r2SCAN+rVV10 gives Zn4TlAs3 (P4/mmm) a magnetic moment of 0.00 μ_B/atom.

r2SCAN gives MgCoNi2B2 (P62) a magnetic moment of 0.00 μ_B/atom.